{"formula": "orthorhombic HfSn₂O₆", "sg": "Pnnm", "case": "temperature: 300, grain: 20, mass of: Sn, mass: 178.5", "xc": "Boltzmann equation in PET-MAD, on a structure that the potential relaxed and DFT didn't, with Sn's mass set to 178.5", "mean lattice thermal conductivity in grains of 20 nm at 300 K by the Boltzmann equation in a learned potential, with one element's mass changed [W/(m K)]": 8.66}
{"formula": "rhombohedral perovskite LaAlO₃", "case": "temperature: 300, grain: 20, mass of: Al, mass: 58.9", "xc": "Boltzmann equation in PET-MAD, on a structure that the potential relaxed and DFT didn't, with Al's mass set to 58.9", "mean lattice thermal conductivity in grains of 20 nm at 300 K by the Boltzmann equation in a learned potential, with one element's mass changed [W/(m K)]": 5.42}